When a single manganese atom on the TiN(111) surface capped by a full NH monolayer at the lattice sites of the next nitrogen layer is calculated with r2SCAN+rVV10 (remark: this method missed its lab check on metal adatoms; functionals disagree on its spin; an idealized termination), the E_b of the adatom relative to the free atom (negative = bound) is -2.284 eV.
When an isolated gold adatom on the (111) surface of platinum subjected to 3% tensile biaxial strain is calculated with DFT-PBEsol (remark: the same calculation in r2SCAN+rVV10 missed its lab check on metal adatoms), the E_b of the adatom relative to the free atom (negative = bound) is -3.479 eV.